First-principles data

compound & space group & case & method & remark & energy of substitution [eV] \\
\hline
K$_5$AuP$_2$ & P6$_3$/mmc, #194 & Rb at the K position (next to 7 K and 4 P), on 1 of 30 sublattice sites & DFT-PBEsol & - & 0.06 \\
Hf2Ge & I4/mcm & Na at the Hf position (Na_Hf), substituted fraction x = 1/16 & MACE-MPA-0 (machine-learned potential) & - & 2.88 \\
NbMoRu6 & P4/mmm & Zr substituting for Nb, 1 in 4 & r2SCAN+SOC & doubtful: it includes the strain energy of another functional's geometry & -0.09 \\
chalcopyrite zinc germanium diarsenide & I-42d & Cr at the Ge position (Cr_Ge), substituted fraction x = 1/8 & DFT-PBEsol & - & 1.29 \\